Calculated properties

Crystal  Space group  System  Theory  Remark  Result
wz-AlN:In,Y with 12.5% In and 12.5% Y as percentages of all cation sites  -  zero stress, single Al36In6Y6N48 SQS, homogeneous polarization switching via the nonpolar h-BN-like phase  DFT (LDA)  the same calculation in r2SCAN+rVV10 missed its lab check; real films switch at far lower fields  intrinsic coercive field from the path's steepest slope (forward) 25.9 MV/cm; intrinsic coercive field from the path's steepest slope (backward) 25.8 MV/cm
amorphous SiO2 surface with an OH density of 4.1 nm⁻²  -  etch step (*O)3Si(OH) + HCl(g) + H2O(g) → (*O)3SiCl + H2O(g) + H2O(g) (HCl replacing OH, with H2O as the proton's relay), one Si at the site coordinated before the step to O at 1.59, 1.61, 1.64 and 1.65 Å, 1.45 nm² simulation cell  ωB97M-V//r2SCAN+rVV10 with a CCSD(T) cluster correction  not checked against measurements; a proton is already shared or passed in the adsorbed state; one patch of a glass that a learned potential made; one site of one small amorphous model; the surface is metastable, as it has a lower form  co-adsorption energy of both molecules before reaction (negative if bound) -0.92 eV
second TS in the aqueous Sc-O bond-breaking reaction between H3PO4 and the ScF2(H2O)-OSc(OH)2(H2O) cluster model of Sc2O3  -  3 further explicit waters, etchant at 1 mol/L, a path on which the metal first binds the new group; at this point: H transfer  B3LYP-D4/C-PCM  -  Sc-O distance (bond to the leaving group) 2.243 Å; magnitude of the imaginary frequency 719 cm-1
the reaction Rh(C2H4)2(acac)* → Rh(CH3C(O)CHC(CH2)O)(C2H4)2* + H* on Rh(111) precovered with 1.3 acac per nm²  -  1.57 nm² cell, acac: acetylacetonate  harmonic transition-state theory on optB88-vdW//rev-vdW-DF2  the same calculation in rev-vdW-DF2 missed its lab check on clean surfaces' barriers; any barrier to entering the layer is left out; may be too fast, as any rise to the separated fragments isn't counted  log10 of the reaction probability per collision from the gas (300 °C, if the layer doesn't block it) 0.0
C-type Y2O3  -  O vacancy defect complexed with a Si atom occupying an Y lattice site, q = +3, point group C1  RPBE at r2SCAN's lattice  -  mean distance from Si to 4 O neighbours (for the defect's Si) 1.692 Å
theta-Al2O3  C2/m  interstitial H, net spin 0 μB at charge +1 and 1 μB at charge 0  HISS  one charge is never the lowest (negative U); such values missed their lab check  vertical photoionization energy (electron release from charge 0) 6.27 eV; vertical emission energy if radiative (hole capture at charge 0) 1.56 eV
β-Ga2O3  C2/m  Be on Ga's site next to Ge on Ga's site, charge +1, spin 1/2, on the Ga site with 4 O at a mean 1.84 Å and the Ga site with 4 O at a mean 1.84 Å, about C1 symmetry, nucleus: Ge with 4 O at 1.76 to 1.78 Å, part of the defect, 3.35 Å from the atom with the most spin  DFT-HSE06  the isotropic part lacks core polarization  isotropic ⁷³Ge hyperfine coupling a 0.26 MHz; axial ⁷³Ge hyperfine coupling b (A∥ = a + 2b) -0.06 MHz
β-Mo2N, clean (001) surface  -  ordered monolayer of the thiol C12H26S (R-SH → RS* + ½ H2, R = dodecyl), surface density 3.69 molecules per nm², 2 in each cell  optB88-vdW on rev-vdW-DF2 geometries  this kind of calculation missed its lab check; r2SCAN+rVV10's magnetism here may be an artefact; such changes were mostly too negative; noisy by about 0.05 eV  change in work function on coating -0.85 eV
MoF5 adsorbed on Mo(110) precovered with 10.7 NH per nm²  -  1.12 nm² cell  rev-vdW-DF2  the layer rearranges into a higher form than its reference, and a lower one may exist; an adsorbed state may be short-lived; it may split as it lands  shortest bond from adsorbate Mo to surface Mo 2.88 Å; shortest bond from adsorbate F to surface Mo 2.10 Å; longest Mo-F bond length within the adsorbate 2.22 Å
the reaction Zr(cyclo[CCHCHCHCH])(Cp)* → Zr(Cp)* + cyclo[CCHCHCHCH]* on Al-terminated D023-ZrAl3(110)  -  -  harmonic transition-state theory on r2SCAN+rVV10//rev-vdW-DF2  the same calculation in rev-vdW-DF2 missed its lab check on barriers; an adsorbate's ring lies on the surface, and has nearly left its metal  log10 of the forward rate constant in s⁻¹ (200 °C) 2.8; log10 of the forward rate constant in s⁻¹ (300 °C) 4.6; log10 of the forward rate constant in s⁻¹ (400 °C) 5.9
gaseous Ge(NH2)(dmamp)  -  name: amido(1-dimethylamino-2-methyl-2-propoxo)germanium  r2SCAN-D4//ωB97X-D3(BJ)  not checked against measurements  vertical ionization energy 7.28 eV; adiabatic ionization energy 6.87 eV
monoclinic HfO2  P21/c  H interstitial defect complexed with a Zr atom occupying a Hf lattice site, charge 0, spin 1/2, about C1 symmetry, nucleus: Hf with 7 O at 2.04 to 2.26 Å, 5.67 Å from the atom with the most spin  DD-PBE0 on HSE06 geometries  hardly checked against measurements for such a metal; this charge is never the stable one; the isotropic part lacks core polarization  isotropic ¹⁷⁷Hf hyperfine coupling a 8.76 MHz; axial ¹⁷⁷Hf hyperfine coupling b (A∥ = a + 2b) -0.22 MHz
(0001)-oriented wurtzite-type Al0.75Y0.25N between B-terminated ZrB2(0001) electrodes at zero bias  -  8-cation-plane film, minority cations ordered in zigzag chains, AlB2-prototype ZrB2 strained to the film's in-plane lattice, idealized abrupt single-domain geometry, layer index increasing along P  r2SCAN+rVV10  not checked against measurements; the electrode is strained by up to 5.6%  out-of-plane polar cation-anion offset in cation plane 1 0.52 Å; out-of-plane polar cation-anion offset in cation plane 2 0.61 Å; out-of-plane polar cation-anion offset in cation plane 3 0.60 Å; out-of-plane polar cation-anion offset in cation plane 4 0.59 Å; out-of-plane polar cation-anion offset in cation plane 5 0.60 Å; out-of-plane polar cation-anion offset in cation plane 6 0.60 Å
OH* on m-ZrO2(001) fluorinated with 7.5 bridging F per nm²  -  associative (non-dissociative) adsorption at 0.93 nm⁻²  rev-vdW-DF2//r2SCAN+rVV10  not checked against measurements  adsorption energy (negative if bound) -1.37 eV
InF3···CH3CH(CH3)OH reactant complex on the gas-phase protonolysis pathway to In(CH3CH(CH3)O)F2 + HF  -  calculated as a singlet  ωB97X-D3(BJ)  -  entropy at 298 K and 1 bar relative to the separated reactants -155.9 J/(mol K); total Hirshfeld charge on the first reactant's atoms -0.30 e
4H-SiC  -  native C interstitial complexed with a Sc atom occupying a Si lattice site, k-type Si site, M = 1 μB (q = 0), M = 0 μB (q = -1), metastable structure at q = -1  DFT-r2SCAN  -  mass-weighted displacement ΔQ between the charge states (0/-1) 1.10 amu^½ Å; largest displacement of an atom between the charge states (0/-1) 0.10 Å